Computed values

Compound, Symmetry, Case, Method, Remark, Lowest ω_opt(Γ) (< 0 if imaginary) [cm⁻¹]
sinoite (disilicon dinitride oxide), -, "-3% equibiaxial strain in (010), other strain components zero", DFT (PBEsol), -, 202.9
α-cristobalite silicon dioxide, "P41212, No. 92", -, DFT (PBE), -, 61.41
IrRuSi2, "Pmn21, No. 31", -, MACE-MPA-0 (machine-learned potential), -, 86.44
β-gallium(II) sulfide, "P63/mmc, No. 194", under biaxial strain of +1% in the (0001) plane, MACE-MPA-0+D3(BJ) (machine-learned potential), -, 24.63
1T-hafnium diselenide, -, "+1% equibiaxial strain in (0001), other strain components zero", vdW-DF2, -, 63.18
ZrMnGa2, "Cmmm, No. 65", -, PET-OMat-S (machine-learned potential), -, 81.06
hcp Au, P63/mmc, -0.8% biaxial strain in the (11-20) plane, EAM (force field), -, 49.45
ReSeTe, -, ultrathin sheet, DFT (LDA), doubtful, 142.1
CdCl2-type CoCl2, R-3m, -0.75% biaxial strain in the (0001) plane, rev-vdW-DF2, -, 159.6
Ba2AgSb, "Fm-3m, No. 225", under biaxial strain of +1% in the (110) plane, MACE-MPA-0 (machine-learned potential), -, 54.69
Ga2AlAs3, Imm2, -2% biaxial strain in the (001) plane, DFT (PBEsol), -, 73.20
HgZn5S4Se2, Cm, -, Stillinger-Weber (force field), -, 58.10